First-principles data

Mn2BiCl [P4mm]; RPBE; total magnetic moment per atom 0.00 μB/atom
Ce2ScLuO6 [P3m1]; PBE; total magnetic moment per atom 0.20 μB/atom